First-principles data

PET-OMAD-S+D3(BJ) (machine-learned potential) predicts that Li<sub>2</sub>CuCl<sub>3</sub> (P-3m1, No. 164) (external pressure of 9 GPa) has a volume of 13.3 Å³/atom.